Crystal  System  Method  Remark  Result
Ru(C2H5)Cp(CO)2 adsorbed on Ru(10-15) precovered with 4.1 C2H5 per nm²  surface cell area 1.69 nm²  RPBE//rev-vdW-DF2  the same calculation in rev-vdW-DF2 missed its lab check on clean surfaces  Ead (negative = bound) 1.05 eV
BH3 adsorbed on Mo(110) with a precoverage of 2.7 N(CH3)2 nm⁻²  surface cell area 1.12 nm²  rev-vdW-DF2  this method missed its lab check on clean surfaces  Ead (negative = bound) -3.02 eV; change in adsorbate binding energy from the clean surface (positive = weakened, negative = strengthened) -0.05 eV
RhCl(CO)2 adsorbed on Si-terminated MnP-type RhSi(011) (axes b < a < c) precovered with 7.6 Cl per nm²  1.58 nm² cell  optB88-vdW//rev-vdW-DF2  the same calculation in rev-vdW-DF2 missed its lab check on clean surfaces; the layer rearranges into a higher form than its reference, and a lower one may exist; an adsorbed state may be short-lived  Ead (negative = bound) -1.94 eV
AlMe2(OiPr) adsorbed on bare wurtzite ZnO(10-10)  molecularly adsorbed at 0.75 per nm²  RPBE-D3//r²SCAN+rVV10  not checked against measurements; counts from the monomer, though the vapour can be largely dimers  energy of adsorption, negative when adsorption is favorable -3.01 eV
EtSH adsorbed on bare amorphous HfO2  molecularly adsorbed at 0.84 per nm²  ωB97M-V//r²SCAN+rVV10  not checked against measurements; one small patch, and a learned potential made the glass; at best metastable, as a reacted form is lower in r2SCAN+rVV10  energy of adsorption, negative when adsorption is favorable -1.50 eV
Ir(CH2CHCH2)(CO)3 adsorbed on Ir(211) precovered with 5.5 H per nm²  1.82 nm² cell  r²SCAN+rVV10//rev-vdW-DF2  the same calculation in rev-vdW-DF2 missed its lab check on clean surfaces; an adsorbed state may be short-lived; it may split as it lands  Ead (negative = bound) -3.69 eV; change in adsorbate binding energy from the clean surface (positive = weakened, negative = strengthened) 1.02 eV
adsorbed SiH3(NiPr2) on clean GaN(10-10)  molecularly adsorbed at 1.01 per nm²  rev-vdW-DF2//r²SCAN+rVV10  not checked against measurements; at best metastable, as a reacted form is lower in r2SCAN+rVV10  energy of adsorption, negative when adsorption is favorable -1.12 eV
MoBr4 adsorbed on (112)-oriented, Si-terminated tetragonal MoSi2 after prior adsorption of 8.1 Cl atoms/nm²  surface cell area 1.24 nm²  optB88-vdW//rev-vdW-DF2  the same calculation in rev-vdW-DF2 missed its lab check on clean surfaces; the surface itself rearranges; the layer has a lower arrangement that the search missed; may include a further rebuilding of the surface  Ead (negative = bound) -0.63 eV